Calculated properties

Q: What does HSE06 (partly with r2SCAN force constants) + T-matrix and Boltzmann transport give for lithium substituting for silicon in 4H-CSi (4H, Si(k) site, q = -3, defect concentration 1×10²⁰ cm⁻³, free-carrier scattering neglected, directionally averaged) (remark: the same calculation in r2SCAN missed its lab check on dopants that give free carriers; the defect's scattering is probably a little low)?
A: The k_L (T = 300 K, boundary scattering length 20 nm) is 27.6 W m-1 K-1, the k_L (T = 300 K, boundary scattering length 100 nm) is 66.2 W m-1 K-1 and the k_L (T = 300 K, boundary scattering length 1000 nm) is 146 W m-1 K-1.